First-principles data

Crystal  Symmetry  Case  Method  Energy relative to the unstrained cell [meV/atom]  Mean in-plane stress, positive in tension [GPa]
Mg3N2  P63/mmc  +3% biaxial strain in the (0001) plane, other dimensions held  PBEsol  19.44  7.785